DFT results

Q: What does r2SCAN+U give for CoFeAlO4 (P4122)?
A: The shear modulus is 85.3 GPa, the Young's modulus is 223 GPa, the Poisson ratio is 0.31, the density is 4.82 g/cm³, the hydrostatic bulk modulus is 196 GPa and the universal anisotropy index is 0.75.

Task: estimate the r2SCAN+rVV10 result for monoclinic C$_{15}$H$_{13}$N$_{3}$ (P2$_{1}$).
Answer: nearest neighbours (C–H) 1.08 Å, nearest neighbours (N–N) 1.31 Å, nearest neighbours (C–N) 1.34 Å and nearest neighbours (C–C) 1.38 Å

Q: What does r²SCAN give for orthorhombic Fe$_{3}$Ni$_{2}$Pd (Cmmm)?
A: The plasma frequency is 6.57 eV, the rms Fermi velocity is 6.06 ×10⁵ m/s, the resistivity times mean free path is 8.36 ×10⁻¹⁶ Ω m², the lowest plasma frequency is 6.43 eV, the highest plasma frequency is 6.74 eV and the resistivity times mean free path along best axis is 7.78 ×10⁻¹⁶ Ω m².

Task: estimate the r²SCAN result for monoclinic BaAg$_{3}$Ga$_{2}$ (C2/m).
Answer: absorption of a small sphere in water (400 to 700 nm) 29 μm²/μm³ and absorption of a small sphere in water (700 to 1350 nm) 3.9 μm²/μm³

Q: What does r²SCAN give for cubic SrHg$_{4}$F$_{12}$ (Im$\bar{3}$)?
A: The plasma frequency is 2.49 eV, the rms Fermi velocity is 3.68 ×10⁵ m/s, the resistivity times mean free path is 29.6 ×10⁻¹⁶ Ω m² and the spin polarisation of current is -15 %.

Task: estimate the r²SCAN result for orthorhombic VW$_{2}$MnB$_{4}$ (Pmm2).
Answer: mean Bader basin volume (V) 8.5 Å³, mean Bader basin volume (W) 13.1 Å³, mean Bader basin volume (Mn) 9.2 Å³ and mean Bader basin volume (B) 8.2 Å³

Task: estimate the r2SCAN+rVV10 result for orthorhombic ZrGeSeS$_{3}$ (Cmc2$_{1}$).
Answer: electron mass within layers 0.58 m_e, electron density of states mass 1.5 m_e, effective density of conduction states at 300 K 4.4e+19 per cm³, distance to the next conduction band 0.00 eV, hole mass 0.53 m_e and hole mass within layers 0.41 m_e

Q: What does r²SCAN give for tetragonal LaRu$_{2}$Ge$_{2}$B (P4/mmm)?
A: The field gradient Vzz (B) is 1.67 ×10²¹ V/m², the field gradient's asymmetry (B) is 0.00, the quadrupole coupling size (B) is 1.64 MHz and the highest NQR line (B) is 0.818 MHz.